| Crystal | System | Functional | Remark | Lower limit of log10 of the uptake-rate ratio Ru(0001)/SiO$_2$ at 150 °C | Lower limit of log10 of the uptake-rate ratio Ru(0001)/SiO$_2$ at 250 °C | Lower limit of log10 of the uptake-rate ratio Ru(0001)/SiO$_2$ at 350 °C | Upper end of the range of log10(rate on Ru(0001) / rate on SiO$_2$) for uptake at 150 °C | Upper end of the range of log10(rate on Ru(0001) / rate on SiO$_2$) for uptake at 250 °C | Upper end of the range of log10(rate on Ru(0001) / rate on SiO$_2$) for uptake at 350 °C |
|---|---|---|---|---|---|---|---|---|---|
| bare ruthenium(0001) versus amorphous SiO$_2$, OH coverage 4.1 nm⁻² | initial uptake of RuO4 after the inhibitor 3-hexyne (100 Pa; a layer with a one-molecule gap in each cell wherever it stays), p$_{precursor}$ = 10 Pa | transition-state theory on rev-vdW-DF2//r²SCAN+rVV10 (no better than guessing on published processes) | this method missed its lab check on sticking probabilities; first steps on ideal surfaces, not a film's selectivity; one patch of a glass that a learned potential made; the limits are for a further step that takes 1 s or no time; the slab has a lower form; this approach missed its lab check on selectivity; uptake on Ru(0001) may be too high | 12.2 | 10.7 | 9.6 | 24.7 | 23.1 | 21.9 |